Calculated properties

Task: estimate the PBEsol result for LaRhP (space group I41md) (-1.6% uniaxial strain along [110]).
Answer: average DOS within approximately ±0.2 eV of the Fermi level 0.539 states/eV per atom, elastic strain energy 1.851 meV per atom and σ (uniaxial, tension positive) -1.951 GPa

Q: What does HSE12s+SOC give for AgIr7 (space group P4/mmm) (-1% biaxial strain in the (110) plane)?
A: The average DOS within approximately ±0.2 eV of the Fermi level is 0.665 states/eV per atom, the elastic strain energy is 4.756 meV per atom and the avg. in-plane stress (+ = tension) is -5.519 GPa.

Q: What does PBEsol give for Ti2Cr (space group Cmcm, #63) (at 8 GPa)?
A: The average DOS within approximately ±0.2 eV of the Fermi level is 1.365 states/eV per atom.

Task: estimate the OFR2 result for HfPtZn4 (space group P6/mmm).
Answer: average DOS within approximately ±0.2 eV of the Fermi level 0.263 states/eV per atom

Task: estimate the HSEsol result for Rh7Pt (space group Fm-3m, #225).
Answer: average DOS within approximately ±0.2 eV of the Fermi level 0.936 states/eV per atom

Q: What does vdW-DF3-opt1 give for LiYTe2 (space group P4/mmm, #123)?
A: The average DOS within approximately ±0.2 eV of the Fermi level is 0.222 states/eV per atom and the Fermi velocity averaged over the Fermi surface is 2.913 10⁵ m/s.

Q: What does r2SCAN give for ZrTaGaC (space group P-3m1, #164)?
A: The average DOS within approximately ±0.2 eV of the Fermi level is 0.285 states/eV per atom.

Q: What does HISS give for CaFe2Al3 (space group P4/mmm, #123)?
A: The average DOS within approximately ±0.2 eV of the Fermi level is 0.205 states/eV per atom, the degree of spin polarisation around E_F is 7.83 %, the Voigt–Reuss–Hill shear modulus is 54.88 GPa, the Hill Young's modulus E_H is 131.5 GPa, the C11 is 116.2 GPa and the C12 is 65.78 GPa.

Q: What does PBEsol give for chromous sulfide (space group P63/mmc, #194) (in the CrSe lattice)?
A: The average DOS within approximately ±0.2 eV of the Fermi level is 0.745 states/eV per atom, the Fermi velocity averaged over the Fermi surface is 3.156 10⁵ m/s, the degree of spin polarisation around E_F is 49.92 % and the max. atomic spin moment m_s is 3.376 Bohr magnetons.
When unstrained CrS (C2/c) is measured, the ordered moment is 3.4 μB (for Cr, 77 K).

Q: What does LDA give for Ga2Al2N3P (space group P3m1, #156) (under biaxial strain of -0.8% in the (0001) plane)?
A: The average DOS within approximately ±0.2 eV of the Fermi level is 0.080 states/eV per atom, the elastic strain energy is 1.619 meV per atom and the avg. in-plane stress (+ = tension) is -2.525 GPa.

Q: What does PBEsol give for BaCo2Sn2 (space group I4/mmm)?
A: The average DOS within approximately ±0.2 eV of the Fermi level is 0.684 states/eV per atom, the degree of spin polarisation around E_F is 19.52 %, the Voigt–Reuss–Hill shear modulus is 23.19 GPa, the Hill Young's modulus E_H is 61.91 GPa, the C11 is 114.5 GPa and the C12 is 31.98 GPa.

Q: What does HSE06 give for Cu2ZnPbSe4 (space group I-42m, #121)?
A: The average DOS within approximately ±0.2 eV of the Fermi level is 0.096 states/eV per atom.